First-principles data

When monoclinic Fr6H2Br3F (space group Cm, No. 8) is calculated with r2SCAN, the energy of mixing from Fr3HF2 and Fr3HBr2 in the P-3m1 structure is 22.73 meV/atom.